tetragonal LuCu4Al8 (I4/mmm) was studied in r2SCAN, where its ρ_calc equals 5.59 g/cm³, its energy relative to competing phases equals 3 meV per atom, its cohesive energy per atom equals 4.06 eV per atom and its DOS(EF) equals 0.26 per eV per atom.